First-principles data

With HSE06, we obtain for Ag incorporated on the Al sublattice (Ag_Al) in 2H-aluminium nitride (global-minimum configuration found for each charge state) (remark: not checked against measurements) a transition level above the valence band top at a hydrostatic volume change of -1.5% (-1/-2) of 2.488 eV, a transition level above the valence band top at a hydrostatic volume change of +1.5% (-1/-2) of 2.424 eV, a transition level above the valence band top at -2% biaxial strain in the (001) plane (-1/-2) of 2.592 eV, a transition level above the valence band top at +2% biaxial strain in the (001) plane (-1/-2) of 2.270 eV, a transition level above the valence band top at -1% strain under uniaxial stress along [100] in the most favourable orientation (-1/-2) of 2.490 eV and a transition level above the valence band top at +1% strain under uniaxial stress along [100] in the most favourable orientation (-1/-2) of 2.425 eV.
With HSE06, we obtain for an O–P defect pair (O_C–P_Si) in 4H-carborundum (global-minimum configuration found for each charge state) (remark: the pair may not be bound; not checked against measurements) a transition level above the valence band top at a hydrostatic volume change of -1.5% (+3/+2) of 0.236 eV, a transition level above the valence band top at a hydrostatic volume change of +1.5% (+3/+2) of 0.191 eV, a transition level above the valence band top at -2% biaxial strain in the (001) plane (+3/+2) of 0.231 eV, a transition level above the valence band top at +2% biaxial strain in the (001) plane (+3/+2) of 0.053 eV, a transition level above the valence band top at -1% strain under uniaxial stress along [100] in the most favourable orientation (+3/+2) of 0.131 eV and a transition level above the valence band top at +1% strain under uniaxial stress along [100] in the most favourable orientation (+3/+2) of 0.146 eV.
With HSE06, we obtain for Mg on Hf's site next to N on O's site in monoclinic HfO2 [P21/c] (in its lowest form at each charge) (remark: the supercell may bias an open shell's anisotropy; its two charges lie on unlike sites or axes; not checked against measurements) a transition level above the valence band top at a hydrostatic volume change of -1.5% (+1/0) of 2.208 eV, a transition level above the valence band top at a hydrostatic volume change of +1.5% (+1/0) of 2.293 eV, a transition level above the valence band top at +2% biaxial strain in the (001) plane (+1/0) of 2.494 eV, a transition level above the valence band top at -1% strain under uniaxial stress along [100] (+1/0) of 2.201 eV and a transition level above the valence band top at +1% strain under uniaxial stress along [100] (+1/0) of 2.285 eV.
With HSE06, we obtain for P on Si's site next to a vacancy of N in beta-Si3N4 [P63/m] (in its lowest form at each charge) (remark: not checked against measurements) a transition level above the valence band top at a hydrostatic volume change of -1.5% (+2/0) of 1.726 eV, a transition level above the valence band top at a hydrostatic volume change of +1.5% (+2/0) of 1.773 eV, a transition level above the valence band top at -2% biaxial strain in the (001) plane (+2/0) of 1.431 eV, a transition level above the valence band top at +2% biaxial strain in the (001) plane (+2/0) of 2.042 eV, a transition level above the valence band top at -1% strain under uniaxial stress along [100] in the most favourable orientation (+2/0) of 1.734 eV and a transition level above the valence band top at +1% strain under uniaxial stress along [100] in the most favourable orientation (+2/0) of 1.804 eV.
Calculations on Ru at an interstitial site (Ru_i) in c-elemental silicon (global-minimum configuration found for each charge state) with HSE06 (remark: the spin is unsure) yield a transition level above the valence band top at a hydrostatic volume change of -1.5% (+1/0) of 0.118 eV, a transition level above the valence band top at a hydrostatic volume change of +1.5% (+1/0) of 0.115 eV, a transition level above the valence band top at -2% biaxial strain in the (001) plane in the most favourable orientation (+1/0) of 0.107 eV, a transition level above the valence band top at +2% biaxial strain in the (001) plane in the most favourable orientation (+1/0) of 0.006 eV, a transition level above the valence band top at -1% strain under uniaxial stress along [110] in the most favourable orientation (+1/0) of 0.064 eV and a transition level above the valence band top at +1% strain under uniaxial stress along [110] in the most favourable orientation (+1/0) of 0.090 eV.